## LiInO2 in R-3m, +1.5% uniaxial strain along [0001], other dimensions held
GGA-PBEsol results
remark: without LO-TO splitting
top optical phonon: 480 cm⁻¹

## Au4Ag5Sn3 in P3m1, +2.4% biaxial strain in the (0001) plane
PET-OMat-S (machine-learned potential) results
energy relative to the unstrained cell: 7.471 meV/atom
mean in-plane stress, positive in tension: 2.486 GPa

## PbCd2ZnSe4 in P3m1, at 4.5 GPa
PET-OMAD-S (machine-learned potential) results
volume: 26 Å³ per atom

## SiTi in Fm$\bar{3}$m, under biaxial strain of -1% in the (001) plane
GGA-PBE results
remark: without LO-TO splitting
top optical phonon: 412 cm⁻¹